First-principles data

[HSE06+D3] Pd2PtNiS8 (C2/m): ΔH_mix relative to Pt3NiS8 (R-3m) and Pd3NiS8 (R-3m) = 0.504 meV atom⁻¹